{"formula": "the reaction Ir(C2H4)2(Cp)* → Ir(cyclo[CCHCHCHCH])(C2H4)2* + H* on Ir(111) precovered with 1.9 (Cp) per nm²", "case": "1.61 nm² cell", "xc": "harmonic transition-state theory on r2SCAN+rVV10//rev-vdW-DF2", "remark": "the same calculation in rev-vdW-DF2 missed its lab check on clean surfaces' barriers; the layer has a lower arrangement that the search missed; the barrier may be too high, as the path starts above the reactants' lowest state; may be too fast, as any rise to the separated fragments isn't counted", "log10 of the rate constant of the forward reaction in s⁻¹ at 200 °C": 9.8, "log10 of the rate constant of the forward reaction in s⁻¹ at 300 °C": 10.2, "log10 of the rate constant of the forward reaction in s⁻¹ at 400 °C": 10.6}
{"formula": "the reaction Rh(hfac)(CO)2* → Rh(hfac)(CO)* + CO* on Rh(211) precovered with 5.6 NH per nm²", "case": "1.78 nm² cell, hfac: hexafluoroacetylacetonate", "xc": "harmonic transition-state theory on rev-vdW-DF2", "remark": "this method missed its lab check on clean surfaces' barriers; may be too fast, as any rise to the separated fragments isn't counted", "log10 of the rate constant of the forward reaction in s⁻¹ at 200 °C": 12.3, "log10 of the rate constant of the forward reaction in s⁻¹ at 300 °C": 12.6, "log10 of the rate constant of the forward reaction in s⁻¹ at 400 °C": 12.8, "log10(s_r) at 300 °C, with s_r the reactive sticking coefficient without blocking by the layer": 0.0}
{"formula": "reaction Ru(dmbd)(CO)3* → Ru(CH3C(CH)C(CH2)CH3)(CO)3* + H* on Ru(10-15) precovered with 11.8 H per nm²", "case": "1.69 nm² cell, dmbd: 2,3-dimethylbutadiene", "xc": "harmonic transition-state theory on optB88-vdW//rev-vdW-DF2", "remark": "the same calculation in rev-vdW-DF2 missed its lab check on clean surfaces' barriers; an adsorbed state may be short-lived; it may split as it lands; may be too fast, as any rise to the separated fragments isn't counted", "log10 of the rate constant of the forward reaction in s⁻¹ at 200 °C": 3.4, "log10 of the rate constant of the forward reaction in s⁻¹ at 300 °C": 4.9, "log10 of the rate constant of the forward reaction in s⁻¹ at 400 °C": 6.0}